Calculated properties

Calculations on BaLaCuO4 (I4mm) with r2SCAN yield an atomic volume of 14.0 Å³/atom.

With r2SCAN, we obtain for Pt2RhTa (P4/mmm) a formation energy from the elements of -0.72 eV atom⁻¹.

Calculations on ordered Sn0.5Ge0.5 (C2/m) (at 8 GPa) with mBEEF yield a calculated minimum vertical band gap of 0.286 eV.

Calculations on BeBaSi (Pnma) with MS-PBEl (remark: doubtful: it includes the strain energy of another functional's geometry) yield a formation energy from the elements of -0.21 eV atom⁻¹.

Calculations on Ga2BiSbO8 (Cmmm) with r2SCAN yield an atomic volume of 11.2 Å³/atom.

With PET-OMat-S (machine-learned potential), we obtain for AlCo2Si2 (P-3m1) ((10-10) plane strained biaxially by -0.75%) a lowest zone-center optical phonon frequency (negative if imaginary) of 199.1 cm^-1.

With MACE-MPA-0 (machine-learned potential), we obtain for Ga2AgAu2Y (P-3m1) a lowest zone-center optical phonon frequency (negative if imaginary) of 42.30 cm^-1.

With rev-vdW-DF2, we obtain for PtSnZr2Se4Te4 (Cm) an electronic DOS in a window of about ±0.4 eV centered on the Fermi energy of 0.229 states/eV per atom.

Calculations on RhGeO4 (Cmmm) (+1% uniaxial strain along [010]) with vdW-DF3-opt1 yield an electronic DOS in a window of about ±0.2 eV centered on the Fermi energy of 0.496 states/eV per atom, a ΔE vs. the undeformed cell of 1.652 meV/atom and a σ (uniaxial, tension positive) of 5.040 GPa.

With GAM, we obtain for AlIn5P4Sb2 (P3m1) (uniaxial strain ∥ [1-100]: +1.5%) a ΔE vs. the undeformed cell of 1.102 meV/atom and a σ (uniaxial, tension positive) of 0.945 GPa.

With SCAN+rVV10, we obtain for VZn3 (P63/mmc) an electronic DOS in a window of about ±0.2 eV centered on the Fermi energy of 0.342 states/eV per atom and a maximum atom-resolved spin moment of 1.263 Bohr magnetons.

Calculations on D022 TaPd3 (I4/mmm) (+1.2% uniaxial strain along [100]) with r2SCAN yield a lattice parameter c of 7.984 Å, a ρ of 13.64 g/cm³, a mean nearest-neighbour distance of 2.762 Å, a d_min(Ta–first shell) of 2.762 Å, a longest Ta–neighbour distance in the first coordination sphere of 2.810 Å and an average transverse strain of -0.455 %. Experiment gives unstrained TaPd3 (D022, I4/mmm) a = 3.88, c = 7.978 Å.